Computed values

Task: estimate the rev-vdW-DF2 result for adsorbed HF on Ir(211) (remark: this method missed its lab check).
Answer: ΔE_ads (negative for stable adsorption) -0.28 eV

Task: estimate the HSE06-D3//r2SCAN+rVV10 result for ZnEt2 adsorbed on β-Si3N4(0001) with 6.0 OH and 6.0 NH per nm² (coverage 0.67 per nm², intact) (remark: not checked against measurements; the surface is metastable, as it has a lower form).
Answer: binding energy to the surface (negative if bound) -0.63 eV

Q: What does r2SCAN+rVV10 give for a freestanding MoS2 monolayer with adsorbed NH3 (coverage 0.72 per nm², intact) (remark: not checked against measurements)?
A: The binding energy to the surface (negative if bound) is -0.17 eV.

Q: What does RPBE-D3//r2SCAN+rVV10 give for HNMe2 adsorbed on hydroxylated wurtzite ZnO(10-10), with 3.0 terminal OH, 3.0 bridging OH and 3.0 H2O per nm² (coverage 0.75 per nm², intact) (remark: not checked against measurements)?
A: The binding energy to the surface (negative if bound) is -0.70 eV.

Q: What does vdW-DF2 give for HfCl4(ads) on clean Ni(100) (coverage 1.04 per nm², intact) (remark: the same calculation in r2SCAN+rVV10 missed its lab check)?
A: The binding energy to the surface (negative if bound) is -1.27 eV.

Task: estimate the RPBE-D3//r2SCAN+rVV10 result for CF4/a-Al2O3 (7.2 F nm⁻²) (coverage 0.90 per nm², intact) (remark: not checked against measurements; one small patch, and a learned potential made the glass; the surface is metastable, as it has a lower form).
Answer: binding energy to the surface (negative if bound) -0.17 eV

Task: estimate the r2SCAN+rVV10//rev-vdW-DF2 result for W((CH3)3CN)2(N(CH3)2)2 adsorbed on Si-terminated tetragonal WSi2(112) (remark: the same calculation in rev-vdW-DF2 missed its lab check).
Answer: ΔE_ads (negative for stable adsorption) -3.22 eV and E_form using solid W and CH4, NH3 and H2 gases as references 8.39 eV

Task: estimate the rev-vdW-DF2 result for HNCO(ads) on clean Cu(111) (coverage 1.14 per nm², intact) (remark: the same calculation in r2SCAN+rVV10 missed its lab check).
Answer: binding energy to the surface (negative if bound) -0.26 eV

Task: estimate the optB88-vdW//rev-vdW-DF2 result for CH3CH2I adsorbed on W(110) (remark: the same calculation in rev-vdW-DF2 missed its lab check).
Answer: ΔE_ads (negative for stable adsorption) -1.32 eV and formation energy w.r.t. CH4(g) + HI(g) + H2(g) -0.12 eV

Q: What does HSE06-D3//r2SCAN+rVV10 give for tricarbonyl(1,3-cyclohexadiene)ruthenium adsorbed on Si0.5Ge0.5(100)-(2×1), with one H on each dimer atom (coverage 0.82 per nm², intact) (remark: not checked against measurements; one random arrangement of the alloy)?
A: The binding energy to the surface (negative if bound) is -0.62 eV.

Q: What does HSE06-D3//r2SCAN+rVV10 give for SF6 adsorbed on dehydrated a-SiO2 with strained, exposed Si sites and a free OH density of 1.4 nm⁻² (coverage 0.69 per nm², intact) (remark: the same calculation in r2SCAN+rVV10 missed its lab check; one small patch, and a learned potential made the glass; the surface is metastable, as it has a lower form)?
A: The binding energy to the surface (negative if bound) is -0.32 eV.

Task: estimate the rev-vdW-DF2 result for SiMe3(OEt) adsorbed on bare Mo(110) (coverage 0.89 per nm², intact) (remark: the same calculation in r2SCAN+rVV10 missed its lab check).
Answer: binding energy to the surface (negative if bound) -0.93 eV

Task: estimate the r2SCAN+rVV10//rev-vdW-DF2 result for CH3CH(CH3)CH3 adsorbed on the Al/Ni termination of NiAl(110) (remark: the same calculation in rev-vdW-DF2 missed its lab check).
Answer: ΔE_ads (negative for stable adsorption) -0.39 eV and ΔE_form (ref. CH4(g) and H2(g)) 1.76 eV

Task: estimate the ωB97M-V//r2SCAN+rVV10 result for Ti(OiPr)4 adsorbed on amorphous InGaZnO4 with 6.9 OH per nm² (coverage 0.43 per nm², intact) (remark: not checked against measurements; partly dissociated, with a bond stretched by over 18%; one small patch, and a learned potential made the glass; the surface is metastable, as it has a lower form; a bond of the surface opens).
Answer: binding energy to the surface (negative if bound) -2.71 eV

Q: What does rev-vdW-DF2//r2SCAN+rVV10 give for InMe3 adsorbed on Ge(100)-(2×1), with one OH and one H on each dimer, and every OH on the same side of the row (coverage 0.78 per nm², intact) (remark: not checked against measurements; at best metastable, as a reacted form is lower in r2SCAN+rVV10)?
A: The binding energy to the surface (negative if bound) is -0.88 eV.

Q: What does rev-vdW-DF2//r2SCAN+rVV10 give for SiH3(NEt2) adsorbed on Si(100)-(2×1), with one Cl on each dimer atom (coverage 0.85 per nm², intact) (remark: not checked against measurements)?
A: The binding energy to the surface (negative if bound) is -0.36 eV.

Task: estimate the rev-vdW-DF2//r2SCAN+rVV10 result for acetylacetone (enol) adsorbed on 4H-SiC(0001), with one H on each top Si atom (coverage 1.02 per nm², intact) (remark: not checked against measurements).
Answer: binding energy to the surface (negative if bound) -0.39 eV

Q: What does RPA+rSE@PBEsol//r2SCAN+rVV10 give for TiCl4 on aminated m-HfO2(001) (3.8 bridging NH2 and 3.8 bridging OH per nm²) (coverage 0.95 per nm², intact) (remark: not checked against measurements; the surface is metastable, as it has a lower form)?
A: The binding energy to the surface (negative if bound) is -2.05 eV.

Task: estimate the optB88-vdW//rev-vdW-DF2 result for adsorbed CH3 on Ru(10-15) (remark: the same calculation in rev-vdW-DF2 missed its lab check).
Answer: ΔE_ads (negative for stable adsorption) -2.55 eV and ΔE_form (ref. CH4(g) and H2(g)) -0.14 eV

Task: estimate the RPBE//rev-vdW-DF2 result for CH2CNH/δ-Ni2Si(100) (Ni-terminated, axes b < a < c) (remark: the same calculation in rev-vdW-DF2 missed its lab check).
Answer: ΔE_ads (negative for stable adsorption) -1.22 eV and formation energy w.r.t. CH4(g) + NH3(g) + H2(g) 3.21 eV

Task: estimate the vdW-DF2 result for RuCpEt(CO)2 adsorbed on TiN(111), with a full layer of O in the places of the next N (coverage 1.08 per nm², intact) (remark: not checked against measurements; an idealized termination).
Answer: binding energy to the surface (negative if bound) -0.60 eV

Q: What does rev-vdW-DF2 give for surface-bound CH3Cl on silicon-terminated Mo3Si(110) (remark: this method missed its lab check)?
A: The ΔE_ads (negative for stable adsorption) is -0.52 eV and the formation energy w.r.t. CH4(g) + HCl(g) + H2(g) is 0.33 eV.

Task: estimate the rev-vdW-DF2//r2SCAN+rVV10 result for Hf(NMe2)4 adsorbed on bare GaN(10-10) (coverage 0.55 per nm², intact) (remark: not checked against measurements).
Answer: binding energy to the surface (negative if bound) -4.11 eV

Q: What does r2SCAN+rVV10 give for HCl adsorbed on θ-TaN(0001), with a full layer of NH in the places of the next N (coverage 1.12 per nm², intact) (remark: not checked against measurements; an idealized termination; at best metastable, as a reacted form is lower in r2SCAN+rVV10)?
A: The binding energy to the surface (negative if bound) is -0.40 eV.